Computed values

Calculations on the etch step (*Ge)(*Si)(*SiH)SiF + HF(g) → (*Si)(*SiH)SiF2 + *GeH (HF breaking the Si-Ge back bond; Ge in place of one of the site's Si neighbours) on H-terminated Si(100)-(2×1), one H per dimer atom (1.18 nm² cell) with RPBE//r2SCAN+rVV10 (remark: not checked against measurements) yield an adsorption energy before reaction (negative if bound) of -0.07 eV and a reaction energy (from the separated reactants to the product) of -0.19 eV. Calculations on the etch step (*N)2(*NH)SiF + HF(g) → (*N)2SiF2···*NH2 (HF adding across the Si-N back bond (to *NH); biaxially strained by +2%) on β-Si3N4(0001) with a mixed termination of 6.0 NH2 nm⁻² and 6.0 NH nm⁻² (1.56 nm² cell) with RPBE//r2SCAN+rVV10 (remark: not checked against measurements) yield an adsorption energy before reaction (negative if bound) of -0.26 eV, a reaction energy (from the separated reactants to the product) of 0.69 eV and a reaction energy (from the separated reactants to the product, at the best site found) of 0.56 eV. With r2SCAN+rVV10, we obtain for the etch step (*O)2Si(CH3)2 + HF(g) → (*O)2SiF(CH3) + CH4(g) (HF replacing CH3) on a-SiO2 with 4.1 Si-CH3 groups/nm² (at the Si that starts bonded to O at 1.64, O at 1.65, C at 1.84 and C at 1.85 Å, whose 1.84 Å bond breaks, 1.45 nm² cell) (remark: not checked against measurements; one patch of a glass that a learned potential made; one site of one small amorphous model) an adsorption energy before reaction (negative if bound) of -0.42 eV. With RPBE//r2SCAN+rVV10, we obtain for the ligand transfer F* + AlCl(CH3)2 → CH3* + AlFCl(CH3), which hands CH3 to the added Hf atom (originally bonded to 6 F) on HfF4(100) with a single HfF4 unit added (1.52 nm² cell) (remark: not checked against measurements) an adsorption energy before reaction (negative if bound) of -0.13 eV, a reaction energy (from the separated reactants to the separated products) of 0.45 eV, a reaction energy (from the separated reactants to the adsorbed products, before desorption) of -0.21 eV and a desorption energy of the gaseous product of 0.67 eV.